Calculations on O12 W6 Zn1 (21-31) (R-3) with r2SCAN meta-GGA yield a surface energy γ of 1.76 J/m2.

Calculations on Ba1 Cu3 O4 (111) (Cmmm) with r2SCAN+U+rVV10 yield a surface energy γ of 0.85 J/m2.

Calculations on the (130) surface of ZrW2B3 (Cmcm) with r2SCAN meta-GGA yield a surface energy γ of 2.74 J/m2.

Calculations on Ir1 P1 Rh1 (210) (Pnma) with r2SCAN meta-GGA yield a surface energy γ of 1.49 J/m2.

Calculations on Co4 Ga1 Ti3 (01-15) (R-3m) with r2SCAN meta-GGA yield a surface energy γ of 2.61 J/m2.

With r2SCAN+U, we obtain for the (100) surface of Rb2NaCrF6 (Fm-3m) a surface energy γ of 0.52 J/m2.

With r2SCAN meta-GGA, we obtain for C3 Cu1 Ti4 (0001) (P6_3/mmc) a surface energy γ of 1.60 J/m2.

With r2SCAN meta-GGA, we obtain for Al1 Re1 Zn5 (101) (Immm) a surface energy γ of 1.45 J/m2.

With r2SCAN meta-GGA, we obtain for B1 Co1 Fe1 (112) (Ima2) a surface energy γ of 2.60 J/m2.

With r2SCAN meta-GGA, we obtain for Ag1 Al1 Zn1 (10-13) (P-3m1) a surface energy γ of 0.83 J/m2.

Calculations on the (010) surface of Sr16Sn7PoO32 (P2/m) with r2SCAN meta-GGA yield a surface energy γ of 0.89 J/m2.

Calculations on pyrochlore Sm2Zr2O7 (331) with r2SCAN meta-GGA yield a surface energy γ of 1.28 J/m2.

With r2SCAN+rVV10, we obtain for the (150) surface of CsNaBa2Hg2Se2S2F2 (C2/m) a surface energy γ of 0.40 J/m2.

Calculations on Ba2 O9 Sr3 (103) (C2) with r2SCAN meta-GGA yield a surface energy γ of 0.34 J/m2.

With r2SCAN meta-GGA, we obtain for Ge1 Os4 Si5 (011) (P2_12_12) (remark: may be polar) a surface energy γ of 2.08 J/m2.

With r2SCAN meta-GGA, we obtain for Hf1 Pd1 S6 Ti2 (10-11) (P312) a surface energy γ of 0.49 J/m2.